Simulation summary

4H-SiC, Al–Sc defect pair (Al_Si–Sc_Si), 4H polytype, charge -1, spin 1/2, on the hexagonal site of Si and the quasi-cubic site of Si, about Cs symmetry, nucleus: Si with 4 C at 1.87 to 1.89 Å, 4.5 Å from the atom with the most spin, mean of 2 alike / r2SCAN on HSE06 geometries (remark: the isotropic part lacks core polarization) / isotropic ²⁹Si hyperfine coupling a -7.80 MHz / axial ²⁹Si hyperfine coupling b (A∥ = a + 2b) -2.11 MHz